Computed values

monoclinic C13H17Cl2NO (P21, no. 4) was studied in r2SCAN+rVV10, where its me* along b equals 6.8 m_0, its electron m* at 2° relative to [10−1] equals 13 m_0 and its electron m* at 16° relative to [101] equals 49 m_0.